thermal-mode ALD Mo on Mo(110) (precursor: MoOCl₃, co-reactant: SiH(CH₃)₃), doses: 10 Pa for 2 s then 100 Pa for 10 s, with 5 s purges by a mean-field microkinetic model on optB88-vdW//rev-vdW-DF2 (worse than guessing on published processes) (remark: this model missed its lab check; saturation is unsure, as dense layers rebuild the surface; no growth of Mo, with solid C favoured; that may be false, as this functional puts deposition too far uphill; not yet steady) -> net number of Mo atoms deposited per unit area per cycle at 300 °C 0.00 atoms/nm²